Within r2SCAN meta-GGA, orthorhombic Ag₂SiSeTe₂(010) surface (space group Cmc2₁) (3.7 Å slab) is found to have a VBM depth below vacuum of 5.40 eV.
Within MACE-MPA-0 (machine-learned potential), monoclinic ScWN₃ (space group P2₁/m) is found to have a formation enthalpy of -1.00 eV per atom.
Within r2SCAN meta-GGA, the (0001) surface of Sr3CoC3N3 (space group P63/m) (10.7 Å film) is found to have a surface energy γ of 0.71 J/m².
Tantalum incorporated on the hafnium sublattice in rhombohedral Hf₂Cr₃Mn (space group R3̄m) (substituted fraction x = 1/8) was studied in r2SCAN meta-GGA, where its near-Fermi-level density of states (DOS, window half-width ≈ 0.4 eV) equals 0.765 states/eV per atom.